{"compound": "Pd₇Ge₂Sb", "space_group": "I4/mmm", "method": "r2SCAN meta-GGA", "dNN(Pd–Ge) [Å]": 2.48, "dNN(Pd–Sb) [Å]": 2.85}